Simulation summary

1. Mg$_{2}$ZrPt$_{3}$ in No. 123, scandium at the zirconium position, 1 out of 4: r2SCAN substitution energy -0.5 eV